{"compound": "Mg2Co3O8", "space_group": "P-1", "method": "r2SCAN+U", "rms displacement at 298 K (Mg, a) [Å]": 0.078, "rms displacement at 298 K (Mg, b) [Å]": 0.075, "rms displacement at 298 K (Mg, c) [Å]": 0.074, "rms displacement at 298 K (Co, a) [Å]": 0.053, "rms displacement at 298 K (Co, b) [Å]": 0.055, "rms displacement at 298 K (Co, c) [Å]": 0.058}
{"compound": "GaSiPS", "space_group": "P3m1, trigonal", "method": "HSE", "electronic permittivity": 6.86, "refractive index": 2.62, "birefringence": 0.489, "reflectance below the gap": 0.200, "electronic polarisability [Å³ per formula unit]": 13.4}
{"compound": "Al₁₀Si₂O₁₉", "space_group": "Pm, monoclinic", "method": "r²SCAN", "strongest Raman line [cm-1]": 316, "strongest Raman line percent of area": 13, "strongest Raman line efficiency [×10⁻⁹ per cm per sr]": 8.0, "total Raman efficiency [×10⁻⁹ per cm per sr]": 60, "mean electronic permittivity": 2.64}
{"compound": "Ag3SI", "space_group": "R3", "method": "r²SCAN", "remark": "without LO-TO splitting", "highest zone-center phonon frequency [cm-1]": 249}
{"compound": "CaAu₂GeSe₄", "space_group": "I222, orthorhombic", "system": "mobile electrons", "method": "HSE06 + SOC", "Seebeck coefficient at 900 K (doping 1e+18 per cm³) [μV/K]": -577, "Seebeck coefficient at 900 K (doping 1e+19 per cm³) [μV/K]": -381, "Seebeck coefficient at 900 K (doping 1e+20 per cm³) [μV/K]": -199, "Seebeck coefficient at 900 K (doping 1e+21 per cm³) [μV/K]": -79}
{"compound": "Ho₂O₂(CN₂)", "space_group": "P3̄m1, trigonal", "system": "T = 300 K", "method": "r²SCAN", "median free path (heat carriers) [nm]": 31, "median speed (heat carriers) [km/s]": 2.7, "median lifetime (heat carriers) [ps]": 11}
{"compound": "Sr3VN3", "space_group": "Cmcm", "method": "r²SCAN", "rms displacement at 298 K (N, a) [Å]": 0.094, "rms displacement at 298 K (N, b) [Å]": 0.093, "rms displacement at 298 K (N, c) [Å]": 0.104}
{"compound": "Co₅MnSe₈", "space_group": "F4̄3m, cubic", "method": "r²SCAN", "isochoric specific heat at 298 K [J/(g K)]": 0.328}
{"compound": "wurtz-stannite Ag₂CdGeS₄", "method": "r²SCAN", "Frohlich mass (hole) [m_e]": 0.87, "Frohlich mass (electron) [m_e]": 0.17}
{"compound": "Ag₂GeTe₃", "space_group": "Cmc2₁, orthorhombic", "method": "r2SCAN+rVV10", "rms displacement at 298 K (Ag, a) [Å]": 0.194, "rms displacement at 298 K (Ag, b) [Å]": 0.210, "rms displacement at 298 K (Ag, c) [Å]": 0.202, "rms displacement at 298 K (Ge, a) [Å]": 0.125, "rms displacement at 298 K (Ge, b) [Å]": 0.127, "rms displacement at 298 K (Ge, c) [Å]": 0.124}
{"compound": "double perovskite Cs₂NaInF₆", "method": "r²SCAN", "nearest neighbours (In–F) [Å]": 2.09, "nearest neighbours (Na–F) [Å]": 2.35, "nearest neighbours (Cs–F) [Å]": 3.14}
{"compound": "antipolar orthorhombic HfO₂", "system": "mobile electrons", "method": "HSE06 + SOC", "Seebeck coefficient at 900 K (doping 1e+18 per cm³) [μV/K]": -757, "Seebeck coefficient at 900 K (doping 1e+19 per cm³) [μV/K]": -559, "Seebeck coefficient at 900 K (doping 1e+20 per cm³) [μV/K]": -361, "Seebeck coefficient at 900 K (doping 1e+21 per cm³) [μV/K]": -167}
{"compound": "BaGeN₂", "space_group": "Cmce, orthorhombic", "method": "HSE", "electronic permittivity": 5.04, "refractive index": 2.25, "birefringence": 0.085, "reflectance below the gap": 0.147, "electronic polarisability [Å³ per formula unit]": 9.09}
{"compound": "Ba₂GeN₂", "space_group": "Cmce, orthorhombic", "system": "T = 300 K", "method": "r²SCAN", "frequency below which heat is carried (50%) [cm-1]": 39, "frequency below which heat is carried (90%) [cm-1]": 202}
{"compound": "InAlWO₆", "space_group": "P3̄1c, trigonal", "system": "T = 600 K", "method": "r²SCAN", "cubic forces at classical thermal displacements percent of harmonic": 19, "four phonon percent of heat carrying phonons scattering": 7, "tunnelling percent of conductivity": 15}
{"compound": "La4VOSe6", "space_group": "P63mc", "system": "at 300 K", "method": "r²SCAN", "frequency below which heat is carried in 100 nm grains (50%) [cm-1]": 58, "frequency below which heat is carried in 100 nm grains (90%) [cm-1]": 143}
{"compound": "LaNi₄Si", "space_group": "Cmmm, orthorhombic", "method": "r²SCAN", "highest phonon frequency [cm-1]": 367, "mean phonon frequency [cm-1]": 184, "Debye temperature of the mean phonon frequency [K]": 352, "widest phonon gap [cm-1]": 55, "zero point energy [meV/atom]": 34.1, "isochoric specific heat at 298 K [J/(g K)]": 0.346}
{"compound": "orthorhombic antiperovskite Ca₃PN", "system": "T = 300 K", "method": "r²SCAN", "lattice thermal conductivity (a) [W/(m K)]": 2.9, "lattice thermal conductivity (b) [W/(m K)]": 3.6, "lattice thermal conductivity (c) [W/(m K)]": 3.4}
{"compound": "Ni(BF4)2", "space_group": "C2/c", "method": "r2SCAN+U+rVV10", "mean on site force constant (Ni) [N/m]": 228, "mean on site force constant (B) [N/m]": 589, "mean on site force constant (F) [N/m]": 239}
{"compound": "SrGeOSe₂", "space_group": "P2₁2₁2₁, orthorhombic", "system": "mobile electrons", "method": "r2SCAN + SOC", "Seebeck coefficient at 600 K (doping 1e+18 per cm³) [μV/K]": -466, "Seebeck coefficient at 600 K (doping 1e+19 per cm³) [μV/K]": -273, "Seebeck coefficient at 600 K (doping 1e+20 per cm³) [μV/K]": -118, "Seebeck coefficient at 600 K (doping 1e+21 per cm³) [μV/K]": -79}
{"compound": "luzonite-type In₀.₂₅Ga₀.₇₅P", "space_group": "P4̄3m, cubic", "system": "mobile electrons", "method": "HSE06 + SOC", "Seebeck coefficient at 600 K (doping 1e+18 per cm³) [μV/K]": -446, "Seebeck coefficient at 600 K (doping 1e+19 per cm³) [μV/K]": -279, "Seebeck coefficient at 600 K (doping 1e+20 per cm³) [μV/K]": -198, "Seebeck coefficient at 600 K (doping 1e+21 per cm³) [μV/K]": -98}
{"compound": "BaCuScS3", "space_group": "Cmcm", "method": "r²SCAN", "band gap's slope at 300 K [meV/K]": -0.22, "band gap's zero point shift [meV]": -108, "band gap's shift at 300 K [meV]": -146, "band gap's change from 0 to 300 K [meV]": -38, "mean electronic permittivity": 6.90}
{"compound": "ScWN₃", "space_group": "P2₁/m, monoclinic", "system": "T = 300 K", "method": "r²SCAN", "frequency below which heat is carried (50%) [cm-1]": 69, "frequency below which heat is carried (90%) [cm-1]": 225}
{"compound": "Cs₃W₂Cl₉", "space_group": "P6₃/mmc, hexagonal", "method": "r2SCAN+U+rVV10 and HSE06", "electronic permittivity": 3.12, "ionic permittivity": 2.15, "refractive index": 1.77, "birefringence": 0.135, "reflectance below the gap": 0.077, "electronic polarisability [Å³ per formula unit]": 40.1}